{"compound": "monoclinic ZrO₂(1̄11) hydroxylated to 4.5 bridged OH groups/nm²", "system": "surface Zr atom (bonded to 6 O; 1.8 Å below the adsorbate-free surface's top heavy atom) beside reacted HfCp(NMe2)3 (turned into C11H24HfN3 (with H from the slab, on O)), adsorbate coverage of 0.75 per nm²", "method": "PBEsol ΔSCF on r2SCAN+rVV10 geometries", "remark": "its lab check passed, but had no case like this; other products may be lower; less sure, as electrons probably drifted into a level that the hole pulls down; less sure for a transition metal in a compound", "core-level Zr 3d5/2 binding-energy shift (relative to the substrate's own line) [eV]": 0.02}